{"formula": "SiSe2O6", "sg": "No. 14", "xc": "the Bethe-Salpeter equation (on r²SCAN's bands)", "lowest singlet exciton binding energy from the Bethe–Salpeter equation [eV]": 1.076, "energy of the first bright exciton relative to the lowest singlet exciton [meV]": 0.000, "energy spacing from the lowest singlet exciton (S1) to the first nondark one [meV]": 0.000, "total oscillator strength per unit volume of the lowest-energy bright exciton [per nm³]": 1.41, "first bright exciton's oscillator strength in its most strongly absorbed polarisation [per nm³]": 4.2, "exciton singlet–triplet splitting [meV]": 757.4}
{"formula": "Hg2SiTe4", "sg": "I-42m", "xc": "r²SCAN+rVV10", "net spin moment [μB per atom]": 0.00}
{"formula": "Be16BC7", "sg": "No. 225", "case": "compare: mixture", "xc": "BEEF-vdW", "E_f (BEEF-vdW) [eV atom⁻¹]": -0.155, "BEEF-vdW ensemble spread in E_form [eV atom⁻¹]": 0.185, "uncertainty in the energy above the competing-phase mixture [meV/atom]": 8, "ensemble probability of stability against decomposition into its competing phases [%]": 0.00}
{"formula": "ordered CdSb0.5As0.5", "sg": "No. 29", "case": "temperature: 600, carriers: electrons, doping: 19", "xc": "AMSET, without screening, in r²SCAN with spin-orbit coupling", "n-type Seebeck coefficient S (10¹⁹ cm⁻³, 600 K, AMSET) [μV K⁻¹]": -337}
{"formula": "half-Heusler SnAuMg", "sg": "No. 216", "xc": "r²SCAN, from the optical spectrum", "ωp,intra [eV]": 6.85}
{"formula": "Pt2Fe2O7", "sg": "No. 14", "xc": "r²SCAN+U", "calculated electronic band gap [eV]": 1.26}
{"formula": "V2O", "sg": "No. 136", "xc": "DFT (r2SCAN)", "shear elastic modulus [GPa]": 111, "E [GPa]": 274}
{"formula": "V3Sr4C3Cl4F4", "sg": "No. 63", "case": "wavelength: 555, thickness: 200", "xc": "r²SCAN, from the optical spectrum", "ωp,intra [eV]": 1.92}
{"formula": "LiSiSe", "sg": "P-3m1", "case": "(0001) surface", "xc": "r²SCAN+rVV10", "γ_surf [J m-2]": 0.25}
{"formula": "AlCdHgCuTe4", "sg": "No. 82", "xc": "hybrid DFT (HSE06)", "calculated min. direct gap [eV]": 1.41}
{"formula": "AlSi2As", "sg": "No. 160", "case": "(01-18)-oriented surface", "xc": "DFT (r2SCAN)", "remark": "may be polar", "γ_surf [J m-2]": 1.12}
{"formula": "W2InO6", "sg": "No. 225", "xc": "r²SCAN+rVV10", "density ρ [g/cm^3]": 8.25, "energy above the convex hull of competing phases [meV/atom]": 130, "cohesion energy [eV atom⁻¹]": 6.06, "density of states at the Fermi level [per eV per atom]": 0.32}
{"formula": "MnNiO2", "sg": "No. 166", "xc": "r²SCAN+U", "largest site-resolved magnetic moment [μB]": 4.20, "volume magnetization μ0M [T]": 0.00, "energy by which FM order is favored over the best competing order [meV per magnetic atom]": -93}
{"formula": "Mg3NiO4", "sg": "Pm-3m", "xc": "r²SCAN+U+rVV10", "bulk modulus [GPa]": 178}
{"formula": "W2BaCs2O8", "sg": "No. 166", "case": "(11-26)-oriented surface", "xc": "DFT (r2SCAN)", "γ_surf [J m-2]": 0.33}
{"formula": "MoBe3N4", "sg": "No. 215", "case": "(111)-oriented surface, alternate slab termination", "xc": "DFT (r2SCAN)", "remark": "may be polar", "γ_surf [J m-2]": 2.83}
{"formula": "BiGaO3", "sg": "Pm", "xc": "DFT (r2SCAN)", "ΔEf [eV atom⁻¹]": -1.67}
{"formula": "Cu3PrCePb2Sr2O10", "sg": "No. 8", "xc": "r²SCAN+U", "density ρ [g/cm^3]": 7.30, "energy above the convex hull of competing phases [meV/atom]": 16}
{"formula": "Bi2Mg2Ba", "sg": "No. 62", "case": "temperature: 600, bands: hse06, carriers: electrons, doping: 19", "xc": "AMSET without the carriers' screening of phonons (r²SCAN's bands fitted to HSE06's, with spin-orbit coupling)", "n-type Seebeck coefficient S (10¹⁹ cm⁻³, 600 K, AMSET) [μV K⁻¹]": -317, "n-type PF_max at 600 K calculated with AMSET [μW/(cm K²)]": 10.4, "maximum n-type power factor along the best axis at 600 K (AMSET) [μW/(cm K²)]": 21.9, "ratio of the maximum n-type power factor along the best axis to the worst-axis power factor at the same carrier concentration (AMSET, 600 K)": 5.2, "zT_max (n-type, 600 K, assumed κ_lat)": 0.45}
{"formula": "NbMg3N3F", "sg": "No. 160", "xc": "DFT (r2SCAN)", "density ρ [g/cm^3]": 4.28, "energy above the convex hull of competing phases [meV/atom]": 160, "cohesion energy [eV atom⁻¹]": 4.86, "density of states at the Fermi level [per eV per atom]": 0.21}
{"formula": "Mg6LuCsS8", "sg": "No. 166", "xc": "hybrid DFT (HSE06)", "ΔEf [eV atom⁻¹]": -1.66}
{"formula": "Ag3SbO4", "sg": "Pmn21", "xc": "hybrid DFT (HSE06)", "V/N [Å³ per atom]": 17.0}
{"formula": "WO3", "sg": "No. 168", "expt.": "WO3 (P21/c): formation enthalpy -847.9 kJ/mol (298 K)", "xc": "r²SCAN+U", "ΔEf [eV atom⁻¹]": -2.19}
{"formula": "Zr4N3", "sg": "No. 123", "case": "(201)-oriented surface", "xc": "DFT (r2SCAN)", "γ_surf [J m-2]": 1.80}
{"formula": "CrLi3F6", "sg": "No. 146", "xc": "hybrid DFT (HSE06)", "net spin moment [μB per atom]": 0.30}
{"formula": "HfPb4S6", "sg": "No. 167", "xc": "hybrid DFT (HSE06)", "calculated min. direct gap [eV]": 1.58}
{"formula": "Rb2Mg3Te4", "sg": "C222", "xc": "r²SCAN+rVV10", "net spin moment [μB per atom]": 0.00}
{"formula": "LiSiAsO5", "sg": "No. 2", "xc": "DFT (r2SCAN)", "shear elastic modulus [GPa]": 43, "E [GPa]": 112}
{"formula": "SrSb4Se4", "sg": "P-3m1", "xc": "vdW-DF-cx", "ΔEf [eV atom⁻¹]": -0.57}
{"formula": "Hf3YKCN4", "sg": "No. 160", "case": "(11-20)-oriented surface", "xc": "DFT (r2SCAN)", "γ_surf [J m-2]": 2.34}
{"formula": "Sn3Ca2O8", "sg": "No. 12", "xc": "hybrid DFT (HSE06)", "calculated min. direct gap [eV]": 4.60, "calculated band gap with SOC [eV]": 4.33}
{"formula": "Be2CuBS4", "sg": "No. 82", "xc": "hybrid DFT (HSE06)", "calculated min. direct gap [eV]": 3.05}